1. Br₈Ga₂Zn (C2/m, no. 12): r2SCAN+rVV10 shifted to the HSE06 gap refractive index at 589 nm for light polarized along b 1.91, principal refractive index at 589 nm (33° from a) 1.97, principal refractive index at 589 nm (axis inclined 32° to c) 2.00
2. BiLa₆Te₅ (C2/m, no. 12): r2SCAN+rVV10 (remark: metallic, and in good metals electrons carry most of the heat) bulk/shear modulus ratio 2.22, speed of longitudinal sound waves 3.74 km s⁻¹, shear-wave speed cs 1.98 km s⁻¹, mean acoustic wave velocity 2.22 km s⁻¹, Debye characteristic temperature 203 K, minimum lattice thermal conductivity 0.41 W/m·K
3. Ge₃LaPt₂ (I4/mmm, no. 139): r²SCAN reflectance trough wavelength 550 nm, reflectance at the dip minimum 43 %
4. Ag2CdSnTe4 (I-42m): r2SCAN+rVV10 average atomic basin volume of silver from Bader analysis 25.3 Å³, average atomic basin volume of cadmium from Bader analysis 24.9 Å³, average atomic basin volume of tin from Bader analysis 26.6 Å³, average atomic basin volume of tellurium from Bader analysis 41.1 Å³
5. BaLi₃Sb₂ (C2/m, no. 12), 121Sb Mössbauer spectrum: r2SCAN+rVV10 mean isomer shift δ with respect to InSb 1.26 mm/s
6. C₁₂H₁₄N₂O₃S₃ (P1̄, no. 2): r2SCAN+rVV10 electron DOS effective mass 4.2 mₑ, conduction-band effective DOS at 300 K 2.1e+20 per cm³, energy separation to the next conduction band 0.13 eV, mh 4.1 mₑ, m*_DOS,h 3.9 mₑ, valence band effective density of states Nv at 300 K 2e+20 per cm³
7. Au₄CuSrZn₂ (R3̄m, no. 166): r²SCAN worst-axis ρ0λ 46.6 ×10⁻¹⁶ Ω m²
8. Br₆GaLiPb₂ (R3, no. 146): r2SCAN+rVV10 electron DOS effective mass 3.4 mₑ, conduction-band effective DOS at 300 K 1.5e+20 per cm³, energy separation to the next conduction band 0.05 eV, mh 2.5 mₑ, m*_DOS,h 3.3 mₑ, valence band effective density of states Nv at 300 K 1.5e+20 per cm³
9. Co2Ga (I4/mmm): r²SCAN shear modulus G 64.0 GPa, tensile modulus 170 GPa, ν 0.32, calculated density 8.85 g/cc, bulk modulus of elasticity 158 GPa, elastic anisotropy index Aᵁ 3.2
10. Au₆LaY₂ (Immm, no. 71): r²SCAN ΔEf -0.82 eV/atom
11. K₄O₅Te (I4, no. 79): r²SCAN nearest-neighbour Te–O distance 1.86 angstrom, nearest-neighbour K–O distance 2.61 angstrom
12. CaO₁₂Sr₃Ti₄ (C2, no. 5): r²SCAN volume 11.8 Å³/atom